Calculated properties

HSE06 run on Ba₂CoNaN [P4/mmm, no. 123] finished: incompressibility = 45 GPa
r2SCAN run on WC [P4/nmm, no. 129] finished: incompressibility = 362 GPa; vs measured: WC (WC type, P-6m2): bulk modulus 384 GPa
r2SCAN run on HfFe₄Co [F-43m, no. 216] finished: incompressibility = 169 GPa
PET-OMat-S (machine-learned potential) run on Ba2PdGa3 [Fmmm] finished: incompressibility = 37 GPa
MACE-MPA-0 (machine-learned potential) run on Ag₃Rh₃Cu₆Al₄ [Cm, no. 8] finished: incompressibility = 127 GPa
PBEsol run on Ti₂Fe₂Rh₂ZnAl [P-4m2, no. 115] finished: incompressibility = 209 GPa
PBEsol run on Y₃CoC₄ [C2/m, no. 12], at the lattice parameters of Ca₃CoC₄ finished: incompressibility = 86 GPa
Stillinger-Weber (force field) run on Hg₄S₃Te [Pm, no. 6] finished: incompressibility = 60 GPa
HSE06 run on MoPt₇ [P-6m2, no. 187] finished: incompressibility = 284 GPa
MACE-MPA-0 (machine-learned potential) run on MgCdHg₂Te₄ [I-4m2, no. 119] finished: incompressibility = 34 GPa
SevenNet-l3i5 (machine-learned potential) run on Ir₇NiGe₄ [C2/m, no. 12] finished: incompressibility = 242 GPa
PBEsol run on Rb₄CdZnSn₂ [C2/m, no. 12] finished: incompressibility = 14 GPa
PBEsol run on Os₄O₅ [Cmcm, no. 63] finished: incompressibility = 205 GPa
PBEsol run on CsCdCl₂Br [P4/mmm, no. 123] finished: incompressibility = 34 GPa
PET-MAD-S 1.6 (machine-learned potential) run on IrRh₇ [Fm-3m, no. 225] finished: incompressibility = 252 GPa
PET-OMat-S (machine-learned potential) run on InIrLi₂ [I4/mmm, no. 139] finished: incompressibility = 70 GPa
PET-MAD-S 1.6 (machine-learned potential) run on InGaAlN3 [P3m1] finished: incompressibility = 176 GPa
SevenNet-l3i5 (machine-learned potential) run on K3SiH7 [P4/mbm] finished: incompressibility = 8 GPa
PET-OMat-S (machine-learned potential) run on Mo₃V [Cmcm, no. 63] finished: incompressibility = 235 GPa
PET-OMat-S+D3(BJ) (machine-learned potential) run on BiInSe₂Te [R-3m, no. 166] finished: incompressibility = 36 GPa
HSE12 run on Sr₂Ag₂PSb [P-6m2, no. 187] finished: incompressibility = 51 GPa
HSE06 run on LaZnGe [P63/mmc] finished: incompressibility = 75 GPa
MACE-MPA-0 (machine-learned potential) run on Si₂Ge₃C [P3m1, no. 156] finished: incompressibility = 89 GPa
MACE-MPA-0 (machine-learned potential) run on FePdS₂ [P-6m2, no. 187], at the lattice parameters of VPdS₂ finished: incompressibility = 57 GPa